Simulation summary

Within r²SCAN+rVV10, a film of Au(111) on ScB12(111) is found to have a work of separation W_sep of 2.82 J m⁻², a closest atomic contact across the interface of 2.17 angstrom and a work function of the film minus that of the substrate of 0.0450 eV.